First-principles data

When [Ni(C2H3O2)2(H2O)3] in water (octahedral, triplet, ligand bound by 3 carboxyl O; ligand, in any protonation state: acetate) is calculated with B3LYP-D4/C-PCM with 12 explicit outer waters, the ⟨r(Ni–O_carboxyl)⟩ is 2.127 Å, the average Ni–OH₂ bond length is 2.081 Å, the number of hydrogen bonds donated to outer-sphere water molecules is 5 and the number of H-bonds accepted by the solute from the outer waters is 8.